DFT results

Task: estimate the GGA-PBEsol result for BeO3Zn2 (space group Imm2).
Answer: calculated VBM–CBM gap 1.73 eV